DFT results

Formula, Space group, Case, Method, Vacancy-induced change in total magnetic moment [μ_B]
Bi2MgTe4, "R-3m, No. 166", neutral vacant Te site (Va_Te), r²SCAN, 0.00